Calculated properties

cubic Au$_2$S (digold sulfide) (Pn$\bar{3}$m, no. 224) / PET-MAD-S 1.6 (machine-learned potential) / frequency of the lowest Γ-point optical mode (negative values denote imaginary frequencies) 18.55 1/cm
tetragonal Mn-Au compound MnAu$_2$ (I4/mmm, no. 139) / CHGNet 0.3.0 (machine-learned potential) / frequency of the lowest Γ-point optical mode (negative values denote imaginary frequencies) 61.41 1/cm
α-lithium aluminium oxide, uniaxially strained by -1.5% along [0001], zero transverse strain / GGA-PBE / frequency of the lowest Γ-point optical mode (negative values denote imaginary frequencies) 254.6 1/cm / relative permittivity ε$_r$ (electronic contribution, averaged over directions) 3.101
rhombohedral BiCrO$_3$ (bismuth chromite) (R32, no. 155), -1% uniaxial deformation along [0001] / GGA-PBEsol / frequency of the lowest Γ-point optical mode (negative values denote imaginary frequencies) 80.64 1/cm
cubic Y-Sn compound YSn$_3$ (Fm$\bar{3}$m, no. 225) / GGA-PBEsol / frequency of the lowest Γ-point optical mode (negative values denote imaginary frequencies) 75.79 1/cm
KNbWO6 (Imma) / MACE-MPA-0+D3(BJ) (machine-learned potential) / frequency of the lowest Γ-point optical mode (negative values denote imaginary frequencies) -88.23 1/cm
tetragonal barium cadmium bismuth fluoride BaCdBiF (P4/nmm, no. 129), +2% uniaxial deformation along [001] / PET-MAD-S 1.6 (machine-learned potential) / frequency of the lowest Γ-point optical mode (negative values denote imaginary frequencies) 43.75 1/cm
CdPbBi2 (P-4m2, no. 115) / GGA-PBE / frequency of the lowest Γ-point optical mode (negative values denote imaginary frequencies) 21.66 1/cm
cubic yttrium rhodium carbide YRh$_3$C (Pm$\bar{3}$m, no. 221), uniaxially strained by +3% along [111], zero transverse strain / r²SCAN+D3(BJ) / frequency of the lowest Γ-point optical mode (negative values denote imaginary frequencies) 86.63 1/cm
NiI$_2$ (nickelous iodide), two-dimensional (2D) nanosheet / PBEsol+U (remark: not the ground state) / frequency of the lowest Γ-point optical mode (negative values denote imaginary frequencies) 71.66 1/cm
ordered GeS$_{0.5}$Se$_{0.5}$, two-dimensional (2D) nanosheet, biaxial strain ε$_∥$ = +2% / GGA-PBE (remark: doubtful: it relaxed to a cell whose proportions differ from the given one's by over 8%) / frequency of the lowest Γ-point optical mode (negative values denote imaginary frequencies) 75.81 1/cm
orthorhombic indium bismuth fluoride InBiF$_4$ (Cmmm, no. 65) / SevenNet-l3i5 (machine-learned potential) / frequency of the lowest Γ-point optical mode (negative values denote imaginary frequencies) -57.41 1/cm